DFT results

- barium strontium tin oxide (BaSr$_2$SnO) (space group P4/mmm): MACE-MPA-0 (machine-learned potential) bulk modulus B$_0$ 44 GPa